Simulation summary

Task: estimate the DFT (r2SCAN) result for Fe replacing Pt in SnPtSe4 (Imma, #74) (1 in 4).
Answer: net spin magnetic moment per cell 1.996 μB and maximum spin magnetic moment on a single atom 2.189 μB

Task: estimate the HSEsol result for Bi substituting for Cd in ZnCdTe2 (P-4m2) (25% Bi) (remark: doubtful).
Answer: net spin magnetic moment per cell 0.250 μB and maximum spin magnetic moment on a single atom 0.100 μB

Task: estimate the DFT (PBEsol) result for O replacing F in calcium fluoride (CaF2) (I4/mmm, #139) (under -2% of biaxial strain in the (001) plane, 12.5% O).
Answer: net spin magnetic moment per cell 1 μB and maximum spin magnetic moment on a single atom 0.672 μB

Q: What does DFT (PBEsol) give for a neutral vacant P site (next to 3 Ga and 1 In) in ordered In0.5Ga0.5P (P3m1, #156) (36-atom cell) (remark: doubtful)?
A: The net spin magnetic moment per cell is 0.246 μB and the maximum spin magnetic moment on a single atom is 0.022 μB.

Q: What does PBE+D3(BJ) give for Cl substituting for Se (site 3 of 3) in Sn2SSe3 (P-3m1) (5.56% Cl) (remark: doubtful)?
A: The net spin magnetic moment per cell is 0.231 μB and the maximum spin magnetic moment on a single atom is 0.017 μB.

Task: estimate the PW91 result for N replacing O (site 2 of 3) in thortveitite-type cadmium pyroarsenate (1 in 21).
Answer: net spin magnetic moment per cell 1 μB and maximum spin magnetic moment on a single atom 0.687 μB

Task: estimate the DFT (PBE) result for a neutral Al antisite on the As site in zincblende aluminum arsenide (F-43m, #216) (54-atom cell).
Answer: net spin magnetic moment per cell 2 μB and maximum spin magnetic moment on a single atom 0.190 μB

Q: What does HSE03 give for a substitutional B atom in a sheet of carbon (C) (3.12% B) (remark: doubtful: differences from other cells or methods may come from unequal k-meshes, smearings or other settings)?
A: The net spin magnetic moment per cell is 0.500 μB and the maximum spin magnetic moment on a single atom is 0.030 μB.

Task: estimate the DFT (PBE) result for a neutral Hf vacancy in HfSnS4 (P-3m1) (24-atom cell).
Answer: net spin magnetic moment per cell 1.926 μB and maximum spin magnetic moment on a single atom 0.486 μB

Task: estimate the DFT (LDA) result for a neutral vacant Zr site (site 2 of 2) in ordered Hf0.25Zr0.5Ti0.25O2 (Pm, #6) (24-atom cell).
Answer: net spin magnetic moment per cell 3.999 μB and maximum spin magnetic moment on a single atom 0.432 μB

Task: estimate the rev-vdW-DF2 result for As replacing S (next to 3 Sn) in TiSnS2Se2 (P3m1, #156) (1 in 8) (remark: doubtful: the moment doesn't fit the electron count, so bands are partly filled on this k-mesh).
Answer: net spin magnetic moment per cell 0.637 μB and maximum spin magnetic moment on a single atom 0.101 μB

Task: estimate the DFT (PBEsol) result for Ga substituting for Si (site 2 of 4) in SnSi4C5 (R3m) (1 in 12) (remark: doubtful).
Answer: net spin magnetic moment per cell 0.003 μB and maximum spin magnetic moment on a single atom 0.000 μB

Task: estimate the DFT (r2SCAN) result for N replacing O (site 2 of 4) in ordered Hf0.5Zr0.5O2 (Pc, #7) (6.25% N).
Answer: net spin magnetic moment per cell 1 μB and maximum spin magnetic moment on a single atom 0.510 μB

Task: estimate the DFT (PBE) result for O replacing N (site 4 of 4) in Ga5AlN6 (R3, #146) (16.7% O) (remark: doubtful).
Answer: net spin magnetic moment per cell 0.236 μB and maximum spin magnetic moment on a single atom 0.018 μB

Task: estimate the PBEsol+U result for Re replacing Cr in Rb3Cr2Cl9 (P63/mmc, #194) (1 in 4).
Answer: net spin magnetic moment per cell 11.01 μB and maximum spin magnetic moment on a single atom 3.091 μB

Q: What does DFT (PBEsol) give for N replacing O (site 1 of 3) in Ti3SnO8 (Immm, #71) (12.5% N)?
A: The net spin magnetic moment per cell is 1 μB and the maximum spin magnetic moment on a single atom is 0.588 μB.